DFT results

With r2SCAN+rVV10, we obtain for Ba2Ca2BiSbO in I4mm, tetragonal a bulk modulus of 44 GPa.
With r2SCAN + SOC, we obtain for C5H10 in P21/c, monoclinic a valence spin splitting of 0.00 meV, a valence spin splitting coefficient α of 0.00 eV Å, a conduction spin splitting of 0.00 meV and a conduction spin splitting coefficient α of 0.00 eV Å.
Calculations on Sc2Pt9Sb in P4/mmm, tetragonal with r²SCAN yield a wavelength (dip in reflectance) of 660 nm and a reflectance (dip in reflectance) of 53 %.
With r²SCAN, we obtain for La2IrAg in Pnma, orthorhombic an interband ε2 (3 eV) of 13 and an interband ε2 (5 eV) of 7.6.
Calculations on Cu5Al in C2/m with r²SCAN yield a reflectance (450 nm) of 41 %, a reflectance (550 nm) of 67 %, a reflectance (633 nm) of 89 % and a reflectance (650 nm) of 90 %.
Calculations on BaAg2InGe in Imm2, orthorhombic with r²SCAN yield a volume of 25 Å³ per atom.
With r²SCAN, we obtain for AlVO4 in Cmcm a hydrostatic bulk modulus of 117 GPa.
With r2SCAN+U, we obtain for Sr12Ti8O27 in P-1, triclinic a bulk over shear modulus of 1.73, a longitudinal sound speed of 6.98 km/s, a transverse sound speed of 3.99 km/s, a mean sound speed of 4.43 km/s, a Debye temperature of 556 K and a minimum lattice thermal conductivity of 1.5 W/(m K).
With r²SCAN, we obtain for CsKMoSe4 in P21/m, monoclinic a r2SCAN gap without the coupling of 1.32 eV.
With r²SCAN, we obtain for Ti4CP2 in Pbam, orthorhombic an elastic constant (C11) of 279 GPa, an elastic constant (C12) of 117 GPa, an elastic constant (C13) of 126 GPa, an elastic constant (C22) of 269 GPa, an elastic constant (C23) of 85.4 GPa and an elastic constant (C33) of 232 GPa.
Calculations on ordered Rb1.5Li0.5Se in Ibam, orthorhombic with r2SCAN+rVV10 shifted to the HSE06 gap yield a refractive index at 589 nm (along a) of 2.09, a refractive index at 589 nm (along b) of 2.02 and a refractive index at 589 nm (along c) of 2.00.
Calculations on Na4Zn2GeSi in Amm2, orthorhombic with r²SCAN yield an electrons per atom (filled shells, Zn 3d) of 10, a band centre from the Fermi level (filled shells, Zn 3d) of -7.52 eV, an electrons per atom (filled shells, Ge 4s) of 1.7, a band centre from the Fermi level (filled shells, Ge 4s) of -7.96 eV, an electrons per atom (filled shells, Ge 4p) of 4.0 and a band centre from the Fermi level (filled shells, Ge 4p) of -1.72 eV.